Simulation summary

Crystal & Space group & Case & Theory & Electronic DOS in a window of about ±0.4 eV centered on the Fermi energy [states/eV per atom] \\
\hline
Sc$_{2}$Co$_{3}$Si & P6$_{3}$/mmc, hexagonal & indium substitutional on silicon (In$_{Si}$), 1 out of 6 & HSE06 & 0.391 \\